According to r²SCAN shifted to the HSE06 gap, Sr2ZnMoN4 (Pmmn) has a refractive index in the long-wavelength limit of 2.43, a high-frequency dielectric constant of 5.89, a refractive index at a wavelength of 589 nm of 2.57, a double refraction at long wavelengths of 0.140, a birefringence at 589 nm of 0.213 and a direct absorption edge (α = 1 μm⁻¹) of 2.60 eV.
According to r²SCAN+SOC, VRh3Pt12 (P4/mmm) has an orbital moment μL of V for spins parallel to the c axis of 0.042 μ_B and an orbital magnetic moment of vanadium with spins along [110] of 0.046 μ_B.
According to r²SCAN+rVV10, CsBiGeTe3 (P2_1/m) has an average volume of cesium atoms by Bader partitioning of 39.2 Å³, an average volume of bismuth atoms by Bader partitioning of 25.6 Å³, an average volume of germanium atoms by Bader partitioning of 22.2 Å³ and an average volume of tellurium atoms by Bader partitioning of 45.8 Å³.
According to r²SCAN+rVV10, SiSe (silicon monoselenide) (Cmc2_1) has an average volume of silicon atoms by Bader partitioning of 14.4 Å³ and an average volume of selenium atoms by Bader partitioning of 34.3 Å³.
According to r2SCAN meta-GGA, CsPdH2 (Cmcm) has an interband contribution to ε2 at 3 eV of 2.3 and an interband contribution to ε2 at 5 eV of 1.5.
At the r²SCAN+rVV10 level, CoSe (Pmmn) shows a net magnetic moment μ of 0.00 μB/atom.
According to r2SCAN meta-GGA, Cs4LiNp3O12 (Immm) has a ΔEf of -2.65 eV per atom.
At the r2SCAN meta-GGA level, Zr2Ag3In3 (Pmmm) shows a ΔEf of -0.20 eV per atom.
According to r²SCAN+rVV10, Rb3K2AuSb2 (R-3m) has a conduction-band density-of-states effective mass of 0.23 m0, a conduction-band effective DOS at room temperature of 2.7e+18 per cm³, an energy separation to the next conduction band of 0.92 eV, a valence-band hole effective mass of 1.9 m0, a density of states effective mass of holes of 4.2 m0 and a Nv at room temperature of 2.1e+20 per cm³.
At the r2SCAN meta-GGA level, LiTlCuF6 (P-31c) shows a me* of 8.30 m0.
According to r2SCAN meta-GGA, BaAu2In (Pnma) has an intraband plasma frequency of 2.78 eV, a root-mean-square Fermi velocity of 5.23 ×10⁵ m/s, a bulk resistivity × electron mean free path of 36.9 ×10⁻¹⁶ Ω m², a ħω_p,min of 1.94 eV, a maximum plasma frequency of 3.53 eV and an electrical resistivity times electron mean free path (ρ·λ) for transport along the best axis of 24.6 ×10⁻¹⁶ Ω m².
According to r²SCAN+rVV10, CuZrF6·4H2O (P2_1/c) has a nearest-neighbour O–H distance of 0.98 Å, a nearest-neighbour H–F distance of 1.67 Å, a nearest-neighbour Cu–O distance of 1.96 Å and a nearest-neighbour Zr–F distance of 1.99 Å.
According to r2SCAN meta-GGA, Ca7CoN6 (Pbcn) has an average volume per atom of 15.4 Å³ per atom.
According to r2SCAN meta-GGA, BaMgNiGa2 (P4/mmm) has a ΔEf of -0.31 eV per atom.
According to r2SCAN meta-GGA, LaAgO2 (P6_3/mmc) has an energy separation ΔE to the next valence band of 0.00 eV.
According to r2SCAN meta-GGA, SrCuSn (P-6m2) has a Sr 4d projected DOS at the Fermi level (states/eV per Sr atom) of 0.31, a Cu 3d projected DOS at the Fermi level (states/eV per Cu atom) of 0.11, a Sn 5s projected DOS at the Fermi level (states/eV per Sn atom) of 0.015 and a Sn 5p projected DOS at the Fermi level (states/eV per Sn atom) of 0.72.